Simulation summary

1. ATS-type SiO2 at 380 K and 1 bar, 5% Cl2 in N2, emptied to 0.02 bar: VASP (rev-vdW-DF2) deliverable capacity 0.0624 mmol/g